Calculated properties

Formula, Space group, System, Method, Result
hafnium titanium selenide Hf3TiSe8, "R-3m, rhombohedral", -, rev-vdW-DF2, bulk elastic modulus 33 GPa
lithium chromium bromide Li2CrBr4, "C2/m, monoclinic", "+1.6% biaxial strain in the (010) plane, other dimensions held", PBEsol, theoretical band gap 0.40 eV
MnCu4Hg5, P4/mmm, -, PBEsol, crystallographic density Dx 13.54 g/cm3; average distance from each atom to its closest neighbor 2.747 Å; lattice parameter along the a axis 3.144 Å; lattice parameter c 16.28 Å; mean Hg-site bond distance (CN = 12) 2.885 Å
Cu4I3Cl, P-43m, "-1.5% biaxial strain in the (001) plane, other dimensions held", GLLB-SC, reciprocal of the direction-averaged inverse hole effective mass 0.465 mₑ